First-principles data

| Compound | System | Theory | d_min(Si–Co), adsorbate Si to surface Co [Å] | Shortest Si_ads–Si_surf distance [Å] | d_Si–H of the adsorbed species [Å] | d_Si–Cl of the adsorbed species [Å] |
|---|---|---|---|---|---|---|
| SiH2Cl/CoSi2(111) (Si termination, PF3 precoverage 1.8 nm⁻²) | surface cell area 1.12 nm² | rev-vdW-DF2 | 2.34 | 2.83 | 1.50 | 2.12 |